Simulation summary

Within DFT (r2SCAN), Nb3GaC (Cmcm) is found to have a volume of 14.9 Å³/atom.
H2Se4O9 (P1) was studied in r2SCAN+rVV10, where its volume equals 13.8 Å³/atom.
FeK2GeO4 (Pca21) was studied in r2SCAN+U, where its volume equals 15.6 Å³/atom.
Cu4Zn3Ga (Im-3m) was studied in DFT (r2SCAN), where its volume equals 12.6 Å³/atom.
Within optB86b-vdW, In2BiTe4 (R-3m) is found to have a volume of 32.2 Å³/atom.
CdGa6As4Se4 (F-43m) was studied in r2SCAN+rVV10, where its volume equals 24.3 Å³/atom.
Cs5ScWO10B2 (P21) was studied in DFT (r2SCAN), where its volume equals 24.8 Å³/atom.
BaTl4Te7 (P4/mbm) was studied in r2SCAN+rVV10, where its volume equals 33.3 Å³/atom.